First-principles data

orthorhombic HfTi2WN4 in Pmm2, No. 25 was studied in HSEsol, where its density of states within about 0.2 eV of the Fermi level equals 0.279 states/eV per atom.